r2SCAN+rVV10 predicts that the reaction O-H* + Ru(chd)(CO)3 → O-Ru(CO)3(chd·H)* (Ru(chd)(CO)3 = tricarbonyl(1,3-cyclohexadiene)ruthenium) at a full inhibitor layer of acetic acid (bound by AcOH + OH* → C2H3O2* + H2O; 3.4 per nm²), less one molecule per cell, on a-SiO$_{2}$ with a surface OH coverage of 4.1 per nm² (1.45 nm² periodic slab model) (remark: an unconfirmed saddle; one patch of a glass that a learned potential made; the slab has a lower form) has a Bader charge of the reacting O atom at the transition state of -1.54 e, a Bader charge of the reacting H atom at the transition state of 0.10 e, a Bader charge of the reacting Ru atom at the transition state of 1.00 e and a Bader charge of the reacting C atom at the transition state of -0.03 e.